First-principles data

baddeleyite-type hafnium oxide, (Ti_Hf + V_Hf) complex; HSE06 (remark: the host may rearrange around Ti_Hf–v_Hf(-2); Ti_Hf–v_Hf can rearrange into a lower defect); net spin magnetic moment ms at defect charge -2: 0 μ_B